DFT results

[HISS] In4AlP2As3 (Cm), (010) surface, 6.3 Å film (remark: doubtful: it includes the strain energy of another functional's geometry): γ_surf = 0.77 J m⁻²
[PBEsol] TiSe (11-20) (P-6m2), 6.7 Å film: γ_surf = 1.47 J m⁻²
[LDA] Ir2Sn3 (C2/c), (010) surface, 6.0 Å film (remark: doubtful: it includes the strain energy of another functional's geometry): γ_surf = 1.30 J m⁻²
[MACE-MPA-0 (machine-learned potential)] Sc2AsSe (11-20) (R-3m), 7.6 Å film: γ_surf = 1.00 J m⁻²
[r²SCAN] Sn5Se5S (100) (C2/m), 12.2 Å film: γ_surf = 0.45 J m⁻²
[PET-OMat-S (machine-learned potential)] FeCo5 (10-10) (P-3m1), 10.2 Å film (remark: doubtful: the cells may differ in a second way, such as a distortion that only some of them made, so their differences needn't come from the stated change): γ_surf = 2.42 J m⁻²
[PBEsol] Ru2IrCo4 (R3m), (11-20) surface, 5.2 Å film: γ_surf = 2.93 J m⁻²
[r²SCAN] Fr2Te3 (Cmc21), (110) surface, 13.9 Å film: γ_surf = 0.14 J m⁻²